DFT results

r²SCAN-D4//ωB97X-D3(BJ) gives gaseous Sc(NH2)3 (name: triamidoscandium) (remark: not checked against measurements; the ion is at best metastable) an adiabatic electron affinity of 0.15 eV and an anion vertical detachment energy of 0.42 eV.

rev-vdW-DF2 predicts that Cl adatom overlayer on Rh(211) (1.07 nm² cell) (remark: the surface itself rearranges) has a mean formation energy per adsorbate (11.2 per nm², against Cl2(g)) of -1.58 eV, a mean formation energy per adsorbate (12.2 per nm², against Cl2(g)) of -1.47 eV, a mean formation energy per adsorbate (13.1 per nm², against Cl2(g)) of -1.36 eV and a mean formation energy per adsorbate (15.0 per nm², against Cl2(g)) of -1.10 eV.

CCSD(T)//ωB97X-D3(BJ) predicts that the gas-phase ion-pair formation e⁻ + Mo(CO)2 → Mo(CO)⁻ + CO⁺ + e⁻ (remark: not checked against measurements; a ground state's spin is unsure) has a thermochemical threshold energy at 0 K of 14.71 eV.

ωB97M-V//r²SCAN+rVV10 predicts that the reaction HfBr3* + F* → HfFBr3(g) at the added Hf atom (originally bonded to 6 F) on (100) surface of HfF4 with one extra HfF4 unit (1.52 nm² cell) (remark: not checked against measurements) has a desorption energy of the etch product of 1.93 eV.

ωB97M-V//ωB97X-D3(BJ) gives the gas-phase dissociation Pt(PF3)3⁻ → Pt(PF3)2⁻ + PF3 (remark: not checked against measurements) a dissociation energy at 0 K of 1.96 eV.

r²SCAN+rVV10//rev-vdW-DF2 predicts that cyclo[CCHCHCHCHCH]* + O* → cyclo[CCCHCHCHCH]* + OH* on Ru(10-11) (remark: the same calculation in rev-vdW-DF2 missed its lab check) has an activation barrier from the separately adsorbed reactants of 1.62 eV.

r²SCAN ΔSCF on r²SCAN+rVV10 geometries predicts that a surface Cu atom (bonded to O, and to Cl of the adsorbate; 0.7 Å below the adsorbate-free surface's top heavy atom; one of 3 alike) beside the adsorbed product of the step HfCl4 → HfCl3* + Cl* on clean Cu2O(111) (coverage 0.81 per nm²) (remark: its lab check passed, but had no case like this; another termination may be more stable; the surface is metastable, as it has a lower form; the product may have lower forms; less sure for a transition metal in a compound) has an initial-state part of the Cu 2p3/2 shift (relative to the substrate's own line) of -0.29 eV.

r2SCAN gives WSi2 [I4/mmm] (C11b structure, under a constant hydrostatic pressure of 4 GPa, in tension along [100], other stresses relaxed, stress and strain counted from the hydrostatic state) a volume change (at 1% tensile strain) of 0.6 %, a volume change (at 2.5% tensile strain) of 1.6 %, a volume change (at 5% tensile strain) of 3.1 %, a volume change (at 7.5% tensile strain) of 4.6 %, a volume change (at 10% tensile strain) of 6.2 % and a volume change (at 12.5% tensile strain) of 7.6 %.

r2SCAN predicts that the V_Ti–F complex in TiSi2 [Fddd] (F next to 1 Si and 1 Ti) has a Bader charge of F of -0.92 e and a Bader volume of F of 10.4 Å³.

r²SCAN+rVV10//rev-vdW-DF2 gives W(110) with adsorbed W(CH3NCH2) (remark: the same calculation in rev-vdW-DF2 missed its lab check) a formation energy (against W(s), CH4(g), NH3(g) and H2(g)) of 2.04 eV.

ωB97M-V/SMD//B3LYP-D4 predicts that In–As bond cleavage in InCl2(H2O)-AsH2 (a cluster model of InAs) by HCl in aqueous solution (3 further explicit waters, etchant at 1 mol/L, its parts already together, a path on which the metal first binds the new group) (remark: this method missed its lab check; includes the metal's uptake of water; the metal may hold too few waters) has a Gibbs energy of the reactant complex relative to the separated reactants (25 °C) of 14.5 kJ/mol, a Gibbs energy of the first transition state relative to the separated reactants (In-Cl forms, 25 °C) of 26.8 kJ/mol, a Gibbs energy of the first intermediate relative to the separated reactants (with the bond whole and a new group other than water on the metal, 25 °C) of -14.5 kJ/mol, a Gibbs energy of the second transition state relative to the separated reactants (H transfer, 25 °C) of 36.5 kJ/mol, a Gibbs energy of the second intermediate relative to the separated reactants (with the bond whole and a new group other than water on the metal, 25 °C) of -15.5 kJ/mol and a Gibbs energy of the product complex relative to the separated reactants (25 °C) of -3.6 kJ/mol.

PBEsol gives V3B2 [P4/mbm] (remark: not checked against measurements) a squared Drude plasma energy (along a) of 13.8 eV² and a squared Drude plasma energy (along c) of 23.1 eV².

HSE06 (relaxed in HSE06) gives H interstitial in low-density amorphous InGaZnO4 (5.53 g/cm³) (Fermi level at the conduction band minimum, against ½H2) (remark: a learned potential made the glass; the activation energy is too high, to judge by measurements) a standard deviation over samples of the lowest formation energy plus long-range migration barrier (charge +1) of 0.10 eV.

CCSD(T)//ωB97X-D3(BJ) predicts that the gas-phase dissociative electron attachment e⁻ + SnHMe3 → SnMe3 + H⁻ (remark: not checked against measurements) has a thermochemical threshold energy at 0 K of 2.55 eV.

r2SCAN gives a freestanding 0.76-nm-thick (110)-oriented thin film of Cu [Fm-3m] (6 atomic layers, with 5.5 H atoms/nm² adsorbed in an ordered layer on the top face, 300 K, current along [001]) (remark: not checked against measurements) a ballistic conductance per width of 7.24 G₀/nm, a ballistic conductance per cross-sectional area of 0.739 ×10¹⁵ S/m², a ratio to the bulk's ballistic conductance per area of 0.668, a ratio to the bulk's conductivity (at the same constant relaxation time) of 0.586 and a ratio to the clean film's ballistic conductance (along the same crystal direction) of 0.704.

r²SCAN+rVV10 on r²SCAN geometries predicts that cleavage fracture on (0001) planes in SiC [P6_3mc] (4H polytype, cut between atomic planes 1.89 Å apart, with Si outermost on one side and C on the other) (remark: not checked against measurements; may depend on the slab's thickness) has a relaxed work of separation (both faces together, in the 1×1 cell) of 7.44 J/m² and a rigid work of separation (both faces together, unrelaxed) of 7.95 J/m².